{"formula": "Ba2CrNbS5O", "sg": "I4mm", "xc": "r²SCAN", "remark": "not the ground state", "total magnetic moment per atom [Bohr magnetons per atom]": 0.30}